DFT results

Within HSE06 on r2SCAN geometries, an O atom (bonded to 3 In and 1 Ga at 1.94 to 2.31 Å) in amorphous In-Ga-Zn oxide (In:Ga:Zn = 3:2:1) (defect-free, quenched sample 4) (remark: such values missed their lab check; a learned potential made the glass; the sign means little, as η is near 1) is found to have a quadrupole coupling C_Q of ¹⁷O of 1.62 MHz.